| Formula | Symmetry | System | Theory | Remark | Electron affinity χ [eV] |
|---|---|---|---|---|---|
| Ca3SnSe4 | - | thin (110)-oriented layer, about 12 Å thick ({100} on the underlying cubic axes), with Zn for the outermost Ca | r²SCAN | - | 5.11 |
| ordered Cd0.2Zn0.8Se0.8Te0.2 | I-4m2 | (100) facet, 6.2 Å film | mBEEF | - | 3.84 |
| ZrPt2Se4Te2 | Cm | 2D slab, 1 layer | r2SCAN+D3(BJ) | doubtful | 4.78 |
| ordered W0.4Mo0.6S0.4Se1.6 | Cm | 2D slab, 2 layers | HSE12s | doubtful | 3.94 |
| In2Al2BAs5 | R3m | (11-20) facet, 8.0 Å film | r²SCAN | - | 3.97 |
| BaLaAgS3 | P21/m | (010) facet, 8.5 Å film | DFT-LDA | - | 3.17 |
| RbAgF2 | R-3m | (11-20) facet, 12.3 Å film | HSE | - | 1.75 |
| IrAlF6 | R-3 | (10-10) facet, 7.1 Å film | r2SCAN+rVV10 | - | 6.47 |
| BaYNO | Pca21 | (110) facet, 10.9 Å film | HISS | - | 0.78 |
| CsInBr3 | P-1 | (001) facet, 8.7 Å film | sX-LDA | - | 2.91 |
| NaLiZnSe2 | C2/m | (001) facet, 7.9 Å film | r²SCAN | - | 2.29 |
| Sb2S2Te | R-3m | 2D slab, 1 layer | r2SCAN+D3(BJ) | - | 4.79 |
| Sr2ZnNAs | P21/m | (010) surface, 8.0 Å film | N12-SX | - | 2.19 |
| AgBS2 | C2/c | (001) facet, 4.6 Å film | DFT-LDA | - | 4.06 |
| CsMnVCl6 | P312 | (11-20) facet, 9.5 Å film | WC | - | 5.25 |
| SrCuInSe3 | P21/m | (010) facet, 10.1 Å film | r2SCAN+D3(BJ)-ATM | - | 3.80 |